{"compound": "ordered Ge0.375Sn0.375Si0.25", "space_group": "#8", "method": "r2SCAN", "DOS near E_F (about ±0.4 eV) [states/eV per atom]": 0.059}
{"compound": "CHfNNb (11-20) surface", "space_group": "#160", "system": "slab thickness = 4.8 Å", "method": "PET-OMat-S (machine-learned potential)", "E_surf [J m⁻²]": 2.75}